First-principles data

When the MgZr₃ (321) surface (Pm-3n) is calculated with r²SCAN, the surface energy is 1.62 J/m2.

We ran r²SCAN on the Al(NO₃)₃·6H₂O (100) surface (C2/c) and found that its surface energy is 0.16 J/m2.

When the ScCrC₂ (010) surface (Pmmn) is calculated with r²SCAN, the surface energy is 2.58 J/m2.

We ran r²SCAN on the Hf₄GaN₂ (023) surface (Cmcm) and found that its surface energy is 2.02 J/m2.